Calculations on HfPoSe4 (space group P2/m) with r2SCAN+rVV10 yield a closest Hf–Se contact distance of 2.69 Å and a closest Po–Se contact distance of 2.85 Å. With DFT (r2SCAN), we obtain for Na2PaPuS4 (space group P2/m) a closest Pa–S contact distance of 2.76 Å, a closest Pu–S contact distance of 2.83 Å and a closest Na–S contact distance of 2.89 Å. With r2SCAN+U, we obtain for CaZnMn3Si5O15 (space group P-1) a closest Si–O contact distance of 1.59 Å, a closest Zn–O contact distance of 1.90 Å, a closest Mn–O contact distance of 2.08 Å and a closest Ca–O contact distance of 2.28 Å. Calculations on Pd3Zn (space group P63/mmc) with DFT (r2SCAN) yield a shortest Pd–Pd bond length of 2.72 Å and a closest Pd–Zn contact distance of 2.73 Å. With DFT (r2SCAN), we obtain for LaSc (space group P4/mmm) a closest La–Sc contact distance of 3.43 Å. Calculations on OSc2Sn2Ti2 (space group I4/mmm) with DFT (r2SCAN) yield a closest Ti–O contact distance of 2.10 Å, a closest Sc–O contact distance of 2.31 Å and a closest Ti–Sn contact distance of 2.96 Å. Calculations on Ba2CuSi2O7 (space group C2/c) with r2SCAN+U yield a closest Si–O contact distance of 1.60 Å, a closest Cu–O contact distance of 1.94 Å and a closest Ba–O contact distance of 2.63 Å. Calculations on MnZn3 (space group P63/mmc) with DFT (r2SCAN) yield a closest Mn–Zn contact distance of 2.67 Å. Calculations on Co2Ni3 (space group C2/m) with DFT (r2SCAN) yield a shortest Ni–Ni bond length of 2.30 Å and a shortest Co–Co bond length of 2.36 Å. With r2SCAN+rVV10, we obtain for C15H9NO6 (space group P-1) a closest H–O contact distance of 0.99 Å, a closest C–H contact distance of 1.08 Å, a closest O–N contact distance of 1.22 Å, a closest C–O contact distance of 1.24 Å and a shortest C–C bond length of 1.35 Å. Calculations on Cs2Cu3F12In (space group C2/m) with DFT (r2SCAN) yield a closest Cu–F contact distance of 1.90 Å, a closest In–F contact distance of 2.04 Å and a closest Cs–F contact distance of 3.03 Å. With r2SCAN+rVV10, we obtain for ordered InSb0.5P0.5 (space group P-4m2) a closest In–P contact distance of 2.60 Å and a closest In–Sb contact distance of 2.78 Å. With DFT (r2SCAN), we obtain for CoRhTa (space group P63/mmc) a closest Ta–Co contact distance of 2.45 Å and a shortest Rh–Rh bond length of 2.65 Å. With r2SCAN+rVV10, we obtain for C12H8O4N2 (space group P-1) a closest H–O contact distance of 1.02 Å, a closest C–H contact distance of 1.08 Å, a closest C–O contact distance of 1.24 Å, a closest C–N contact distance of 1.33 Å and a shortest C–C bond length of 1.38 Å. With DFT (r2SCAN), we obtain for C2CsLaO6 (space group C2/c) a closest C–O contact distance of 1.27 Å, a closest La–O contact distance of 2.45 Å and a closest Cs–O contact distance of 3.03 Å. Calculations on C8H16Au2N8Pt (space group P-1) with r2SCAN+rVV10 yield a closest N–H contact distance of 1.02 Å, a closest C–H contact distance of 1.09 Å, a closest C–N contact distance of 1.16 Å, a closest Au–C contact distance of 1.97 Å and a closest Pt–N contact distance of 2.05 Å. With DFT (r2SCAN), we obtain for CoAl3 (space group P63/mmc) a closest Co–Al contact distance of 2.38 Å. Calculations on CuInPd14 (space group Amm2) with DFT (r2SCAN) yield a closest Pd–Cu contact distance of 2.74 Å, a shortest Pd–Pd bond length of 2.74 Å and a closest Pd–In contact distance of 2.75 Å. Calculations on Au4BaIn6 (space group P-6m2) with DFT (r2SCAN) yield a closest Au–In contact distance of 2.82 Å and a closest Ba–In contact distance of 3.61 Å. With r2SCAN+rVV10, we obtain for Cs3ThNp2Se6 (space group C2/m) a closest Th–Se contact distance of 2.94 Å, a closest Np–Se contact distance of 2.97 Å and a closest Cs–Se contact distance of 3.57 Å. Calculations on In4PdPt2 (space group R-3m) with DFT (r2SCAN) yield a closest Pt–In contact distance of 2.69 Å and a closest Pd–Pt contact distance of 2.77 Å. With DFT (r2SCAN), we obtain for Au2O4Ra (space group I41/a) a closest Au–O contact distance of 2.01 Å and a closest Ra–O contact distance of 2.83 Å. Calculations on Au4CaCuZn2 (space group R-3m) with DFT (r2SCAN) yield a closest Cu–Au contact distance of 2.58 Å, a closest Au–Zn contact distance of 2.63 Å and a closest Ca–Au contact distance of 3.08 Å. With DFT (r2SCAN), we obtain for Y6BS5 (space group C2/m) a closest Y–B contact distance of 2.59 Å and a closest Y–S contact distance of 2.76 Å.